Calculated properties

## Hf2AlN (R-3m), Al(i)^× center, pure-element reservoirs, 28-atom supercell
r2SCAN results
formation energy: 2.35 eV

## La3Y2ScTe6 (C2/m)
HSE06 results
density of electronic states g(E) within roughly 0.4 eV on either side of the Fermi level: 0.538 states/eV per atom

## LaMnIn5 (P4/mmm), Cd(In) center (12-fold site), sublattice concentration 1/20
PBEsol results
density of electronic states g(E) within roughly 0.4 eV on either side of the Fermi level: 0.606 states/eV per atom
spin polarization near EF: -31.55 %
net spin magnetic moment per cell: 10.93 Bohr magnetons
highest spin moment of any atom: 3.094 Bohr magnetons

## SrY2Te4 (Cmcm), Bi(Te) center (next to 4 Y), sublattice concentration 1/16
EV93 results
net spin magnetic moment per cell: 0.990 Bohr magnetons
highest spin moment of any atom: 0.314 Bohr magnetons

## K2SrSnBr6 (R3), V(Br)^× center (site 1 of 2), 30-site supercell
PBEsol+D3(BJ) results
computed widest band gap in the vicinity of the Fermi level: 2.255 eV
computed electronic gap between occupied and empty levels: 0.728 eV

## bromine chloride (Cmcm)
rev-vdW-DF2 results
effective mass of electrons: 1.53 m₀

## Ca8Bi3AsO2 (Amm2)
EV93 results
harmonic mean of the directional hole effective masses: 0.245 m₀

## K2SrZn2S4 (C2/m)
PET-OMat-S (machine-learned potential) results
wavenumber of the lowest-lying optical phonon at the Brillouin zone centre (negative if imaginary): 55.95 cm-1

## Ag5Se (P-62m)
LDA results
computed energy band gap: 0.00 eV

## Tl5Cl3Br2 (C2/m), (010) surface plane, t_film = 6.6 Å
HSE06 results
computed energy band gap: 3.64 eV

## SnSi5Ge6 (P2), V(Si)^× center (site 1 of 3), 24-site supercell
HSE06 results
computed electronic gap between occupied and empty levels: 0.000 eV

## Fe2PtNi6 (C2/m)
EAM (force field) results
polycrystalline shear modulus in the Voigt-Reuss-Hill approximation: 64.85 GPa
Hill-averaged Young's modulus: 173.6 GPa
polycrystalline Poisson's ratio ν (Hill average): 0.338
speed of sound (longitudinal, polycrystalline): 4.944 km s⁻¹
polycrystalline transverse sound velocity: 2.445 km s⁻¹
elastic-constant Debye temperature TD: 365.1 K

## 4Hb-tantalum(IV) sulfide, Sb(S) center (site 1 of 2), sublattice concentration 1/24
OFR2 results
remark: doubtful: it includes the strain energy of another functional's geometry
substitution energy: 2.23 eV

## Rh2Cu5 (C2/c)
r2SCAN results
computed energy band gap: 0.00 eV

## CaPt2ZnSi (P4/nmm), neutral Ca vacancy, 30-atom cell, from the pure elements
PBEsol results
formation energy: 3.44 eV

## TaIrAl2 (P4/mmm), Zn(Al) center, sublattice concentration 1/16
r2SCAN results
a-axis length: 2.921 Å
lattice constant c: 7.009 Å
doped-site bond distance d_avg, averaged over the 13 nearest neighbours: 2.813 Å
atomic volume change ΔΩ/Ω0: -0.093 %

## Co2Pd6Ni (Fmmm), (100) surface plane, t_film = 3.8 Å
r2SCAN results
work function Φ: 4.84 eV

## In7GaP7Sb (Cm), P(i)^× center, pure-element reservoirs, 32-atom supercell
r2SCAN-L results
remark: doubtful: it includes the strain energy of another functional's geometry
formation energy: 2.41 eV

## In5GaP3As3 (Pm), V(In)^× center (site 2 of 5), pure-element reservoirs, 24-atom supercell
r2SCAN+rVV10 results
remark: doubtful
formation energy: 3.70 eV

## BaLa4 (I4/mmm), (101) surface plane, t_film = 3.7 Å
HSE06 results
remark: doubtful: it includes the strain energy of another functional's geometry
surface energy σ: 0.67 J m-2

## KNa2VO4 (I-42m), Ba(Na) center, sublattice concentration 1/8
PBEsol results
substitution energy: -0.09 eV

## Ti3AlC (Cmcm), neutral Al interstitial, 30-atom cell
PBEsol results
density of electronic states g(E) within roughly 0.4 eV on either side of the Fermi level: 0.675 states/eV per atom

## Fe6ZrGe4 (R-3m)
r2SCAN results
remark: not the ground state
volume: 13.8 Å^3/atom

## Sc3Ni2Ga (P4/mmm), Cu(Ni) center, sublattice concentration 1/8
r2SCAN+rVV10 results
substitution energy: 0.34 eV